DFT results

DFT-HSE06 gives a Zn atom (bonded to 3 O at 1.87 to 1.98 Å; 3.3 Å into the amorphous InGa3Zn2O8 from the interface) in a stack of a-Al$_{2}$O$_{3}$ on a-InGa$_{3}$Zn$_{2}$O$_{8}$ (remark: one small model of the interface) a ground-state IAO charge of Zn of 1.48 e.